Simulation summary

Calculations on the (010) surface of Ca6Zn5Ga (Cmmm) (22.9 Å film) with r2SCAN+SOC (remark: doubtful: it includes the strain energy of another functional's geometry) yield a surface energy per unit area of 0.74 J/m².
With DFT (r2SCAN), we obtain for CsHgInCl6 (P312) (remark: doubtful) a direction-averaged hole mass m_h (harmonic mean) of 4.656 m₀.
With DFT (r2SCAN), we obtain for W2S2TeSe (Imm2, #44) (remark: doubtful: it includes the strain energy of another functional's geometry) a ΔE_f of -0.58 eV/atom.
Calculations on Sr2AlBiO6 (I4/m, #87) with DFT (PBEsol) yield an atomic volume of 12.5 Å3/atom.
Calculations on In3Ga3S8 (Imm2) with r2SCAN+SOC yield a DOS near E_F (about ±0.4 eV) of 0.271 states/eV per atom.
Calculations on a two-dimensional crystal of Ti2SbTe2 (R-3m, #166) (3-layer stack) with rVV10 yield a DOS near E_F (about ±0.2 eV) of 0.737 states/eV per atom.
Calculations on neutral antisite platinum on the cobalt sublattice (PtCo) in Co2Pt (I4/mmm, #139) (27 atoms per supercell) with PBEsol+DMFT yield a max. long-lived d moment (PM state) of 1.043 μ_B and a maximum instantaneous local moment of a d shell of 1.713 μ_B.
Calculations on the (110) surface of Ti2CoCu (P4mm) (6.4 Å film) with DFT (r2SCAN) yield a surface energy per unit area of 1.99 J/m².
With HISS, we obtain for a (0 0 1) slab of alpha-BaCu2Se2 (10.6 Å thick layer) a CBM depth below vacuum of 1.94 eV.
Calculations on a (1 0 1) slab of CuGaAl (P4/nmm, #129) (9.9 Å thick layer) with DFT (r2SCAN) yield a workfunction of 4.23 eV.
With DFT (PBEsol), we obtain for a silicon-on-antimony substitution (SiSb) in NaGeSb (P63mc, #186) (1-in-8 replacement) (remark: doubtful) a ΔE_sub of 0.60 eV.
Calculations on an antimony-on-selenium substitution (SbSe) (site 4 of 7) in Pb6Sn2Se7Te (Pm, #6) (1-in-14 replacement) with r2SCAN+SOC (remark: doubtful: it includes the strain energy of another functional's geometry) yield a ΔE_sub of 1.49 eV.
Calculations on a (0 1 0) slab of La2ScTiO6 (P21/c, #14) (11.3 Å thick layer) with hybrid DFT (HSE06) yield an average nearest-neighbor distance of 2.085 Å, a separation of the film's two opposite outermost atomic planes of 10.37 Å and a shortest interatomic contact of 1.859 Å.
With DFT (PBEsol), we obtain for Pd3AuTe8 (C2/m) a DOS near E_F (about ±0.4 eV) of 0.499 states/eV per atom.
With hybrid DFT (HSE06), we obtain for a (1 0 0) slab of MnRh2Sb (I4/mmm, #139) (4.1 Å thick layer) a workfunction of 4.28 eV.
With DFT (r2SCAN), we obtain for an aluminum-on-zinc substitution (AlZn) in LaPdCuZn (R3m, #160) (1-in-8 replacement) a unit-cell edge length a of 4.361 Å, a cell length c of 14.65 Å, a doped-site bond distance d_avg, averaged over the 6 nearest neighbours of 2.566 Å and a relative change in volume per atom of 0.354 %.